Zr2Rh (I4/mmm) by r2SCAN+rVV10 -> net moment 0.00 μB/atom
Ba2Cd (I4/mmm) by rev-vdW-DF2 -> density 4.79 g/cm³, energy above competing phases -6 meV/atom, states at Fermi level 1.14 per eV per atom